SevenNet-l3i5 (machine-learned potential) predicts that Sc2Se2O6ClF (space group Pm) has an atomic volume of 17 Å^3/atom. DFT-r2SCAN gives LaNi3Cu2 (space group P6/mmm) (-1.2% biaxial strain in the (0001) plane) an electronic density of states near the Fermi level (within about 0.2 eV) of 0.552 states/eV per atom, a strain energy of 3.499 meV/atom and a half-trace of the in-plane stress tensor (compression negative) of -3.217 GPa. DFT-PBEsol gives VCr3Ru4 (space group Im-3m) an atomic volume of 13 Å^3/atom. PET-OMat-S (machine-learned potential) gives AgHfSb (space group P4/nmm) (remark: doubtful: it relaxed to a cell whose proportions differ from the given one's by over 8%) a lowest q = 0 optical phonon frequency ν_opt (minus sign if imaginary) of 60.82 cm⁻¹. DFT (LDA) gives Mg3ZnO4 (space group C2/m) a calculated band gap of 3.3 eV. DFT-HSE06 predicts that VSb2 (space group I4/mcm) (-1% biaxial strain in the (110) plane) has a calculated band gap of 0.0 eV. DFT-r2SCAN gives NbWTiC3 (space group Amm2) a calculated density of 9.128 g/cm3, an average nearest-neighbour interatomic distance of 2.206 Å, an a-axis length of 2.814 Å, a b of 2.985 Å, a c lattice constant of 15.62 Å and a ⟨d⟩ from the Ti site to its 6 NNs of 2.240 Å. PET-MAD-S 1.6 (machine-learned potential) predicts that CdZnSeTe (space group P3m1) (-4.5% biaxial strain in the (0001) plane, other dimensions held) has a lowest q = 0 optical phonon frequency ν_opt (minus sign if imaginary) of 16.16 cm⁻¹. DD-PBE0+SOC predicts that B2Al3As5 (space group I-4m2) has a calculated minimum direct band gap of 1.077 eV. DFT-r2SCAN predicts that CaCo2O6 (space group P-31m) (+1.5% uniaxial strain along [11-20]) (remark: doubtful: the cells may differ in a second way, such as a distortion that only some of them made, so their differences needn't come from the stated change; without LO-TO splitting) has a top zone-centre optical mode of 686 cm⁻¹. DFT-PBEsol predicts that La3CoSn (space group Pm-3m) (+0.8% biaxial strain in the (111) plane) has an atomic volume of 29 Å^3/atom. DFT-PBEsol gives NaLiH4O2BrI (space group Pm) a lowest q = 0 optical phonon frequency ν_opt (minus sign if imaginary) of 21.29 cm⁻¹, an average ε∞ of 3.004 and a long-wavelength index of refraction (isotropic average) of 1.733. DFT-r2SCAN gives Cs2MgI3Cl (space group Immm) an atomic volume of 42 Å^3/atom. r2SCAN+D3(BJ) predicts that InSb3STe5 (space group Pm) has a calculated density of 6.141 g/cm3, an average nearest-neighbour interatomic distance of 2.877 Å, an a-axis length of 7.323 Å, a b of 4.190 Å, a c lattice constant of 10.42 Å and a ∠(a, c) of the conventional cell of 103.3 °. SevenNet-l3i5+D3(BJ) (machine-learned potential) gives BeZnGe2As4 (space group I-4) (-1% uniaxial strain along [110]) (remark: without LO-TO splitting) a top zone-centre optical mode of 521 cm⁻¹. DFT-r2SCAN gives ScSnO2 (space group R-3m) a formation energy of -2.7 eV per atom.